DFT results

La₆Sn₂SbSe₃ [C2/m] / r²SCAN+rVV10 / D(EF) with spin-orbit interaction 0.26 per eV per atom